Simulation summary

compound & symmetry & system & method & bulk modulus [GPa] \\
\hline
Hf5ZrSe3 & R3 & on the lattice of Hf5ZrS3 & PBEsol & 171 \\
trigonal La₂Pd₆In & P3̄m1, trigonal & - & r2SCAN & 104 \\
CuAg5 & Cmmm & - & EAM (force field) & 115 \\
monoclinic Zn₂Al₂N₂SO & Pm, monoclinic & - & SevenNet-l3i5 (machine-learned potential) & 113 \\